Simulation summary

At the r2SCAN with HSE06 band edges level, a native Cs interstitial (Csᵢ) in C2 Cs1 O6 Sm1 in C2/c, No. 15 (remark: further charges may be stable) shows a N_unpaired (q = +1) of 0.00 and a N_unpaired (q = 0) of 1.

According to DFT-HSE06, La4 Li1 Ni1 O8(131) in Cmmm, No. 65 (terminated by half a plane of O, with 2 La beneath, from the bulk band edges) has an electron affinity (EA) of 2.8 eV.

At the DFT-r2SCAN level, the (001) face of strontium magnesium tungstate (Sr₂MgWO₆) in I4/m, No. 87 (terminated by half a plane of Sr₂O₂, with MgWO₄ beneath) shows an energy of occupied surface states above the valence band maximum of 0.17 eV, an E_CBM − E_SS (lowest unoccupied surface state) of 0.17 eV and a direction-averaged surface stress (tensile positive) of 1.2 N/m.

According to DFT-HSE06, a random substitutional alloy of Ba₄Nb₁.₂₅Ta₀.₇₅O₉ in P6₃/m, No. 176 has a calculated E_gap of 5.3 eV.